{"formula": "CaF2", "sg": "Fm-3m", "case": "La on Ca's site next to interstitial F, charge 0, atom: F with 3 Ca at 2.38 to 2.42 Å and 1 La at 2.46 Å, 2.5 Å from the defect", "xc": "r2SCAN ΔSCF", "remark": "such values missed their lab check, which had only other elements", "core-level F 1s binding-energy shift (relative to the perfect crystal) [eV]": 0.28, "initial-state part of the F 1s shift (relative to the perfect crystal) [eV]": 0.43, "final-state (screening) part of the F 1s shift (relative to the perfect crystal) [eV]": -0.15}
{"formula": "rutile titania", "sg": "P4₂/mnm", "case": "Pt dopant on a Ti site (Pt_Ti), net spin moment: 1 μB for charge -1, 0 μB for charge -2", "xc": "HSE06", "remark": "the spin is unsure; depends on the cell's size; such barriers missed their lab check, and real ones can be far lower", "classical capture barrier from the configuration-coordinate curves (electron capture at charge -1) [eV]": 0.01, "Marcus capture barrier (electron capture at charge -1) [eV]": 0.01}
{"formula": "magnesia (MgO)", "case": "F-Ti pair (F_O–Ti_Mg), charge 0, spin 3/2, about Cs symmetry, nucleus: O with 5 Mg at 2.05 to 2.11 Å and 1 Ti at 2.23 Å, 2.23 Å from the atom with the most spin", "xc": "HSE06", "principal ¹⁷O hyperfine value (smallest in size) [MHz]": -0.76, "principal ¹⁷O hyperfine value (middle in size) [MHz]": -2.43, "principal ¹⁷O hyperfine value (largest in size) [MHz]": -3.16, "core-polarization part of the isotropic ¹⁷O hyperfine coupling [MHz]": 0.44}
{"formula": "amorphous InGaO_x (In/Ga = 1/2)", "case": "Ga atom (bonded to 4 O; 2.94 Å from the defect) at interstitial H (charge -1; as H on metal; nearest metals Ga at 1.7 Å, In at 1.9 Å, In at 2.4 Å, Ga at 2.9 Å and Ga at 3.4 Å)", "xc": "r2SCAN", "remark": "not checked against measurements; a learned potential made the glass; usually not the lowest form at this charge; without the cell's charged background, about 0.2 eV higher per unit of positive charge; with the core hole its sign may differ", "initial-state Ga 1s binding-energy shift (relative to its element's mean in the defect-free film) [eV]": -0.14, "initial-state Ga 1s binding-energy shift (relative to the same atom without the defect) [eV]": -0.02}
{"formula": "a (111) superlattice of perovskite BaTiO3 and BaSnO3", "case": "2 and 2 cation planes in turn, stress-free, space group R-3m, pseudocubic axes a ≤ b ≤ c, single domain at 0 K and fixed strain", "xc": "LDA", "remark": "the same calculation in r2SCAN+rVV10 missed its lab check", "lowest principal static permittivity": 37.2, "middle principal static permittivity": 102, "highest principal static permittivity": 102}
{"formula": "Sb/Ag(100) (single adatom)", "xc": "transition-state theory on RPBE with r2SCAN+rVV10's prefactor", "remark": "the same calculation in r2SCAN+rVV10 missed its lab check on barriers; the prefactor is assumed, and may be tenfold off", "rate per path of exchange with a surface atom (25 °C) [s⁻¹]": 1000, "rate per path of exchange with a surface atom (100 °C) [s⁻¹]": 79000, "rate per path of exchange with a surface atom (250 °C) [s⁻¹]": 1.1e+07, "rate per path of exchange with a surface atom (400 °C) [s⁻¹]": 1.7e+08}
{"formula": "the reaction Rh(cod)(Cp)* → Rh(cyclo[CCH2CH2CHCHCH2CH2CH])(Cp)* + H* on Rh(211) precovered with 1.1 (Cp) per nm²", "case": "1.78 nm² cell, cod: 1,5-cyclooctadiene", "xc": "rev-vdW-DF2", "C-H distance in the transition state (breaking bond) [Å]": 1.55, "magnitude of the transition state's imaginary frequency (rigid slab) [cm-1]": 877, "net Bader charge on the adsorbate in the transition state [e]": -0.39, "zero-point correction to the forward barrier [eV]": -0.15}
{"formula": "(001)-oriented polar orthorhombic HfO₂ (space group Pca2_1) between short-circuited titanium-terminated TiN(111) electrodes", "case": "8 cation planes thick, rock-salt TiN strained to fit the film, abrupt single-domain model, polarization counted from cubic fluorite, with 1 O added for each outermost cation at its top interface, polarized toward the top interface, at the interface that the polarization points toward", "xc": "r2SCAN+rVV10", "remark": "not checked against measurements", "areal density of contacts from the film's O to the electrode's Ti [per nm²]": 30.6, "shortest length of contacts from the film's O to the electrode's Ti [Å]": 1.95, "mean length of contacts from the film's O to the electrode's Ti [Å]": 2.14, "areal density of contacts from the film's Hf to the electrode's Ti [per nm²]": 26.7, "shortest length of contacts from the film's Hf to the electrode's Ti [Å]": 2.87, "mean length of contacts from the film's Hf to the electrode's Ti [Å]": 3.42}
{"formula": "ZrSiO4", "sg": "I41/amd", "case": "Sr on Zr's site", "xc": "r2SCAN with HSE06 band edges + a polaron self-interaction correction", "remark": "a charge may not be stable; the host's gap may be too narrow; the carriers probably lie mostly on the host's atoms", "transition level above valence band (-1/-2) [eV]": 1.30, "transition level below conduction band (-1/-2) [eV]": 5.15}
{"formula": "cubic molybdenum (Mo)", "sg": "Im-3m", "case": "cleavage through a sheet of Y on Mo sites in the (100) plane, Γ_Y = 2.52 nm⁻² (1 per 4 primitive 2D cells), cell charge q = 0, cleaved between atomic planes spaced by 1.58 Å", "xc": "r2SCAN", "remark": "this method missed its lab check; r2SCAN probably overstates the clean faces' magnetism", "change in the relaxed work of separation per Y atom (its segregation energy from the crystal to the new surface, negative if it embrittles) [eV]": -3.45, "relative change in the relaxed work of separation (from the pure crystal's) [%]": -20.5}
{"formula": "zinc-blende SiGe", "sg": "F-43m", "case": "Ta on Si's site, an ordered alloy, charge -1, spin 1, about Td symmetry, nucleus: Si with 4 Ge at 2.40 Å, 6.8 Å from the atom with the most spin, mean of 12 alike", "xc": "DD-PBE0 on HSE06 geometries", "net spin on the atom (in its Voronoi cell) [electrons]": 0.001}
{"formula": "scission of the Si-N bond of Si(OH)₃-NHSiF₃ (a Si3N4 model cluster) by OH⁻ in aqueous solution", "case": "microsolvated by 3 extra waters, 1 mol/L etchant, associative route", "xc": "PBE0-D3(BJ)/SMD//B3LYP-D4", "remark": "this method missed its lab check", "Gibbs energy of the reactant complex relative to the separated reactants (25 °C) [kJ/mol]": -25.4, "Gibbs energy of the first transition state relative to the separated reactants (Si-O forms and H transfer, 25 °C) [kJ/mol]": 40.9, "Gibbs energy of the intermediate relative to the separated reactants (adduct, 25 °C) [kJ/mol]": 9.6, "Gibbs energy of the product complex relative to the separated reactants (25 °C) [kJ/mol]": -33.9}